At the rev-vdW-DF2 level, CH2CH2OH adsorbed on Ru(0001) precovered with 1.9 (EtCp) per nm² (1.59 nm² cell) shows a shortest adsorbate-to-substrate C–Ru bond distance of 2.17 Å, a shortest adsorbate-to-substrate H–Ru bond distance of 1.99 Å, a shortest adsorbate-to-substrate O–Ru bond distance of 2.27 Å, a maximum C–H bond distance in the adsorbate of 1.15 Å, a C–C bond length in the adsorbate of 1.52 Å and an adsorbate C–O bond length of 1.46 Å.